Calculated properties

* low-density amorphous structure of InGaZnO4 at 4.75 grams per cubic centimetre, O atom (bonded to 2 Ga and 1 Zn; 2.71 Å from the defect) at an O vacancy holding one H (charge -1; as H on metal; the missing O was bonded to 1 In, 1 Ga and 1 Zn; nearest metals Zn at 1.6 Å, Ga at 2.0 Å, In at 2.5 Å, Ga at 3.2 Å and Zn at 3.7 Å): HSE06 on r2SCAN geometries (remark: such values missed their lab check; a learned potential made the glass; metals trap two of the electrons, and in HSE06 such forms are almost never as stable as charge +1) oxygen-17 quadrupolar coupling C_Q 5.74 MHz